Calculated properties

| crystal | symmetry | system | functional | γ_surf [J/m²] |
|---|---|---|---|---|
| Sn2Ge2C | #8 | (010) facet, 3.9 Å film | PBE | 0.36 |